Computed values

GeS, N atom occupying a S lattice site in a sheet, doped with 11.1% nitrogen; r²SCAN (remark: doubtful: a missing or small moment may come from starting with too little spin, or none); work function φ 6.06 eV
Zn2Ag8Sc, (110) surface slab, thickness ≈ 8 Å, indices referred to the ordered cell, Au substituted for the outermost Ag; GGA-PBEsol; work function φ 4.60 eV
(11-20)-oriented rhombohedral Ga2Zn2SrBa2 surface (space group R-3m, no. 166), film 6.7 angstroms in thickness; HISS; work function φ 2.70 eV
MgYNi2Si2 (space group P-3m1), (11-20) surface, 6.0 Å film; MGGAC; work function φ 4.17 eV